Simulation summary

MgTaRuIr [F-43m]
functional: r2SCAN meta-GGA
calculated least direct gap slope with log volume: 3.02 eV
hydrostatic bulk modulus: 233 GPa

Zn<sub>5</sub>Pt<sub>4</sub>Sr<sub>2</sub> [Fmmm]
functional: r2SCAN meta-GGA
mean Bader charge (Sr): 1.43 e
mean Bader charge (Pt): -1.10 e
mean Bader charge (Zn): 0.31 e

Y2Pd3AuGe4 [P-4m2]
functional: r2SCAN meta-GGA
states at Fermi level with spin-orbit coupling: 0.37 per eV per atom

PtMn<sub>2</sub>Sc<sub>3</sub>Ge<sub>3</sub> [Amm2]
functional: r2SCAN meta-GGA
remark: metallic, and in good metals electrons carry most of the heat
bulk over shear modulus: 1.57
longitudinal sound speed: 5.32 km/s
transverse sound speed: 3.12 km/s
mean sound speed: 3.46 km/s
Debye temperature: 399 K
minimum lattice thermal conductivity: 0.97 W/(m K)

Sr3Ag2Fe2O5S2 [I4/mmm]
functional: r2SCAN meta-GGA
Neel temperature: 613 K
mean field temperature: 1370 K
Curie Weiss temperature: -1560 K
magnon bandwidth: 146 meV
fastest magnon speed: 51 km/s

RbMnOsO6 [P312]
functional: r2SCAN meta-GGA
electron mass (in the ab plane): 5.1 m_e
electron mass (along c): 40 m_e

FeU2S5 [C2/c]
functional: r2SCAN meta-GGA
electrons per atom (filled shells, Fe 3d): 6.3
band centre from the valence band top (filled shells, Fe 3d): -3.47 eV
electrons per atom (filled shells, U 6d): 2.3
electrons per atom (filled shells, U 5f): 2.9
band centre from the valence band top (filled shells, U 5f): -0.74 eV
electrons per atom (filled shells, S 3p): 4.5

NbRbSe<sub>3</sub> [Cmc2<sub>1</sub>]
functional: r²SCAN+rVV10
interband onset: 0.62 eV
sunlight absorbed by an opaque piece: 67 %
daylight through a 10 nm film: 46 %
width of hyperbolic range: 0.00 eV
mean interband ε2 from 800 to 2500 nm: 4.3

PuMnCsS<sub>3</sub> [Cmcm]
functional: r²SCAN+rVV10
quadrupole coupling size (Mn): 35.6 MHz
highest NQR line (Mn): 10.3 MHz

yttrium fluoroselenide [Cmcm]
functional: r2SCAN meta-GGA
elastic constant (C44): 33.2 GPa
elastic constant (C55): 24.1 GPa
elastic constant (C66): 5.8 GPa

Au<sub>4</sub>Y<sub>3</sub>Si<sub>4</sub> [Immm]
functional: r2SCAN meta-GGA
mean Bader basin volume (Y): 15.2 Å³
mean Bader basin volume (Au): 22.6 Å³
mean Bader basin volume (Si): 18.3 Å³

Zn<sub>2</sub>BaO<sub>3</sub> [Immm]
functional: HSE06 hybrid DFT
calculated band gap: 3.16 eV